aluminium nitride, Mg_Al–C_N, charge +1, spin 1/2, about C1 symmetry, nucleus: Al with 4 N at 1.87 to 1.96 Å, 2.91 Å from the atom with the most spin by DFT-HSE06 (remark: this charge is never the stable one) → ²⁷Al C_Q 8.57 MHz, EFG asymmetry parameter η 0.36, N↑ − N↓ in the atom's Voronoi cell 0.017 electrons, local s-channel spin population (PAW-sphere projection) 0.004 electrons, site-projected net spin of p character (PAW sphere) 0.008 electrons, integrated d spin density inside the atomic PAW sphere 0.002 electrons
α-aluminum(III) oxide, Zn_Al–N_O, charge +1, spin 1/2, about C1 symmetry, nucleus: Al with 5 O at 1.86 to 1.96 Å and 1 N at 2.03 Å, 2.03 Å from the atom with the most spin by DFT-HSE06 (remark: this charge is never the stable one) → ²⁷Al C_Q 3.51 MHz, EFG asymmetry parameter η 0.55, N↑ − N↓ in the atom's Voronoi cell -0.004 electrons, local s-channel spin population (PAW-sphere projection) -0.002 electrons, site-projected net spin of p character (PAW sphere) -0.003 electrons
hexagonal boron nitride, Be_B–Al_B, at the measured lattice, charge 0, spin 1/2, about C1 symmetry, nucleus: Al with 4 N at 1.75 to 2.03 Å, part of the defect, 1.79 Å from the atom with the most spin by r²SCAN on HSE06 geometries (remark: the sign means little, as η is near 1) → ²⁷Al C_Q -12.3 MHz
bixbyite diindium trioxide, Mg_In–Al_In, charge 0, spin 1/2, on the In site with 6 O at a mean 2.18 Å and the In site with 6 O at a mean 2.19 Å, about C1 symmetry, nucleus: Al with 6 O at 1.92 to 2.02 Å, part of the defect, 1.97 Å from the atom with the most spin by DD-PBE0 on HSE06 geometries (remark: a lower, rearranged state exists) → ²⁷Al C_Q 4.51 MHz, N↑ − N↓ in the atom's Voronoi cell -0.009 electrons
monoclinic hafnium(IV) oxide, Al_Hf–Al_Hf, charge -1, spin 1/2, about C1 symmetry, nucleus: Al with 6 O at 1.87 to 2.03 Å, part of the defect, 1.92 Å from the atom with the most spin by DFT-HSE06 (remark: this charge is never the stable one) → ²⁷Al C_Q 3.56 MHz, EFG asymmetry parameter η 0.26, N↑ − N↓ in the atom's Voronoi cell -0.007 electrons, local s-channel spin population (PAW-sphere projection) -0.002 electrons, site-projected net spin of p character (PAW sphere) -0.004 electrons, integrated d spin density inside the atomic PAW sphere -0.001 electrons
C in Fd-3m, Al on C's site next to Be on C's site, charge +1, spin 1, about C3v symmetry, nucleus: Al with 1 Be at 1.94 Å and 6 C at 1.96 to 2.14 Å, part of the defect, 1.96 Å from the atom with the most spin by DD-PBE0 on HSE06 geometries → ²⁷Al C_Q -6.80 MHz, N↑ − N↓ in the atom's Voronoi cell 0.090 electrons
HfZrO4 in Pc, Al on Zr's site next to W on Hf's site, polar orthorhombic phase, Hf and Zr in alternate (001) planes, charge 0, spin 1/2, about C1 symmetry, nucleus: Al with 5 O at 1.81 to 2.06 Å, part of the defect, 3.86 Å from the atom with the most spin by PBEsol on HSE06 geometries → ²⁷Al C_Q 6.74 MHz, N↑ − N↓ in the atom's Voronoi cell 0.000 electrons
HfSiO4 in I41/amd, Al on Si's site next to Y on Hf's site, charge -1, spin 1/2, about Cs symmetry, nucleus: Al with 4 O at 1.70 to 1.79 Å, part of the defect, 1.79 Å from the atom with the most spin by DFT-HSE06 (remark: the sign means little, as η is near 1) → ²⁷Al C_Q -13.5 MHz, EFG asymmetry parameter η 0.93